Simulation summary

Compound, Symmetry, System, Functional, Remark, Result
tetragonal K2WCl4I2, I4/mmm, -, LAK, -, volume 31.4 Å³/atom
trigonal HfSnS4, P-3m1, -, LDA, -, mean electron effective mass 0.52 m_e
monoclinic Pb3SnTe4, C2/m, +1% (001) biaxial strain, HSE06, -, calculated smallest direct gap 0.935 eV
orthorhombic PbMgSn2S4, Cmmm, -, r2SCAN, -, density 5.326 g/cm³; mean distance to the nearest neighbour 2.783 Å; lattice constant a 8.141 Å; lattice constant b 11.42 Å; lattice constant c 4.006 Å; mean distance from the S site to its 6 nearest neighbours 2.859 Å
monoclinic NaSnH, P21/m, -, vdW-DF, -, volume 23.5 Å³/atom
monoclinic La2InTe, P2/m, -, MACE-MPA-0 (machine-learned potential), doubtful, energy relative to the R-3m order 4.383 meV/atom
trigonal GeTi4S7Se3, P3m1, -, PET-OMAD-S (machine-learned potential), doubtful: it includes the strain energy of another functional's geometry, formation energy -1.09 eV/atom
tetragonal CuAl8, I4/mmm, +1% (001) biaxial strain, EAM (force field), -, volume 15.0 Å³/atom
rhombohedral InGaMgSe4, R3m, -, SevenNet-l3i5 (machine-learned potential), -, bulk modulus 24 GPa
cubic HfAuZn4, F-43m, -, HSE06, doubtful: it includes the strain energy of another functional's geometry, formation energy -0.02 eV/atom
rhombohedral TlUF6, R-3, -, PBEsol+U, -, largest spin moment on one atom 1.087 μB
cubic Ta3Fe, Pm-3n, -, PBEsol, -, bulk modulus 232 GPa
CaYSe2, R-3m, -, AM05, -, formation energy -1.98 eV/atom
triclinic C18H12ClN3O3, P-1, at 8 GPa, HSE06+D3(BJ), -, calculated band gap 2.88 eV
orthorhombic ReCr5, Cmmm, -, SevenNet-l3i5 (machine-learned potential), -, volume 12.2 Å³/atom
rhombohedral Li3VSSe3, R3m, -, SevenNet-0 (machine-learned potential), -, shear modulus (Hill average) 5.57 GPa; Young's modulus (Hill average) 14.59 GPa; elastic constant C11 19.22 GPa; elastic constant C12 7.63 GPa; elastic constant C13 10.61 GPa; elastic constant C33 18.51 GPa
tetragonal MnPdNiGa, I-4m2, -1% (001) biaxial strain, PBEsol, -, "orbital moment of the most magnetic element 0.025 μB; energy relative to the unstrained cell 1.610 meV/atom; mean in-plane stress, positive in tension -2.095 GPa"
orthorhombic Mn2Fe4CoNi5, Pmm2, uniaxially strained by -1% along [010], PBEsol, -, calculated band gap 0.00 eV
orthorhombic InB3AsSb3, Amm2, -, r2SCAN, -, onset of strong absorption (10 per μm) 2.191 eV; reflectance at 589 nm 37.04 %; refractive index at 589 nm 4.068; refractive index at 193 nm 1.294; extinction coefficient at 193 nm 2.761
tetragonal PdIn2Br4Cl2, I4/mmm, "under uniaxial strain of -1.5% in the [001] direction, other dimensions fixed", HSE06, -, calculated smallest direct gap 0.954 eV
μ-Nb7Co6, -, uniaxially strained by +1% along [1-100], PET-OMAD-S (machine-learned potential), -, volume 13.9 Å³/atom
orthorhombic Ba2TiSnO6, Pmm2, -, rigid-ion Morse (force field), doubtful, volume 13.4 Å³/atom
orthorhombic TiBi4, Ibam, -, r²SCAN+D3(BJ), -, volume 28.3 Å³/atom
alpha-NiMoO4, C2/m, +2.4% biaxial strain in the (001) plane, r²SCAN+rVV10, -, volume 12.3 Å³/atom